Calculated properties

thermal ALD of Ni on Ni(111) from Ni(Me-amd)2, then CH3OH, doses: 10 Pa for 2 s then 100 Pa for 10 s, with 5 s purges, Me-amd: N,N'-dimethylacetamidinate / a mean-field microkinetic model on RPBE//rev-vdW-DF2 (worse than guessing on published processes) (remark: this model missed its lab check; the model has no sink for the precursor's carbon, so any that stays limits growth; no growth of Ni; that may be false, as this functional puts deposition too far uphill) / net GPC (Ni, 100 °C) 0.00 atoms/nm² / net GPC (Ni, 200 °C) 0.00 atoms/nm² / net GPC (Ni, 300 °C) 0.00 atoms/nm² / net GPC (Ni, 400 °C) 0.00 atoms/nm²